Simulation summary

DFT-HSE06 predicts that the Al<sub>4</sub>InAs<sub>2</sub>Sb<sub>3</sub> (010) surface (space group Cm) (slab thickness = 6.4 Å) has an electron affinity of 4.72 eV.
MACE-MPA-0 (machine-learned potential) gives PdNiGe<sub>2</sub> (space group Pmn2<sub>1</sub>) a volume per atom of 15.2 Å3/atom.